First-principles data

According to r²SCAN, Cl on C's site next to a vacancy of C in 4H-SiC (space group P63mc) (on the quasi-cubic site of C and the quasi-cubic site of C, net spin 0 μB at charge +3 and 1 μB at charge +2, in a metastable form at charge +3) (remark: this method missed its lab check) has a (3+/2+) thermodynamic transition level above the valence band edge of 0.55 eV and a (3+/2+) thermodynamic transition level below the conduction band edge of 2.06 eV.